{"compound": "tetragonal Ba2YCu3O6", "method": "DFT-r2SCAN", "mass density [g/cm3]": 6.13, "energy above the lowest-energy combination of other phases [meV atom⁻¹]": -14, "crystal binding energy relative to isolated atoms [eV atom⁻¹]": 5.21, "lab value": "density = 6.19 g/cm³ (tetragonal oxygen-defect perovskite, single crystal, X-ray density from cell, single-crystal X-ray diffraction)"}
{"compound": "Ir15Cu", "space_group": "Im-3m", "system": "non-spin-polarized", "method": "DFT-r2SCAN", "mass density [g/cm3]": 21.72, "crystal binding energy relative to isolated atoms [eV atom⁻¹]": 6.90, "DOS at EF [per eV per atom]": 0.766}
{"compound": "Ag4Bi4O4S5", "space_group": "I4/mmm", "method": "r²SCAN+rVV10", "mass density [g/cm3]": 8.04, "energy above the lowest-energy combination of other phases [meV atom⁻¹]": 139, "crystal binding energy relative to isolated atoms [eV atom⁻¹]": 3.52, "DOS at EF [per eV per atom]": 0.37}
{"compound": "TiSi15C16", "space_group": "P3m1", "method": "DFT-r2SCAN", "mass density [g/cm3]": 3.27, "energy above the lowest-energy combination of other phases [meV atom⁻¹]": 78, "crystal binding energy relative to isolated atoms [eV atom⁻¹]": 6.41}
{"compound": "calcium hexaboride", "space_group": "Pm-3m", "method": "DFT-r2SCAN", "mass density [g/cm3]": 2.46, "crystal binding energy relative to isolated atoms [eV atom⁻¹]": 6.08, "DOS at EF [per eV per atom]": 0.015, "lab value": "density = 2.44 g/cm³ (X-ray density)"}
{"compound": "PbLaBiO6", "space_group": "P312", "method": "DFT-r2SCAN", "mass density [g/cm3]": 7.68, "energy above the lowest-energy combination of other phases [meV atom⁻¹]": 46, "crystal binding energy relative to isolated atoms [eV atom⁻¹]": 4.64}
{"compound": "Lu4Ga12H", "space_group": "C2/m", "system": "non-spin-polarized", "method": "DFT-r2SCAN", "mass density [g/cm3]": 8.67, "crystal binding energy relative to isolated atoms [eV atom⁻¹]": 3.57, "DOS at EF [per eV per atom]": 0.224}
{"compound": "TiSi(P2O7)2", "space_group": "P-3", "method": "r²SCAN+rVV10", "mass density [g/cm3]": 2.88, "energy above the lowest-energy combination of other phases [meV atom⁻¹]": 27, "crystal binding energy relative to isolated atoms [eV atom⁻¹]": 5.78}
{"compound": "Ni6RuPt5", "space_group": "Pmmm", "method": "DFT-r2SCAN", "mass density [g/cm3]": 15.14, "energy above the lowest-energy combination of other phases [meV atom⁻¹]": 38, "crystal binding energy relative to isolated atoms [eV atom⁻¹]": 5.29, "DOS at EF [per eV per atom]": 0.93}
{"compound": "Cs2Ni33Ge15", "space_group": "P-3m1", "method": "r²SCAN+rVV10", "mass density [g/cm3]": 7.45, "energy above the lowest-energy combination of other phases [meV atom⁻¹]": 37, "crystal binding energy relative to isolated atoms [eV atom⁻¹]": 4.73, "DOS at EF [per eV per atom]": 0.55}
{"compound": "Cs4RbTh10Ga24", "space_group": "Pmm2", "method": "r²SCAN+rVV10", "mass density [g/cm3]": 6.72, "energy above the lowest-energy combination of other phases [meV atom⁻¹]": 33, "crystal binding energy relative to isolated atoms [eV atom⁻¹]": 4.18, "DOS at EF [per eV per atom]": 0.24}
{"compound": "Cd2NF", "space_group": "I41/amd", "method": "HSE06+D3", "mass density [g/cm3]": 7.57, "energy above the lowest-energy combination of other phases [meV atom⁻¹]": 355}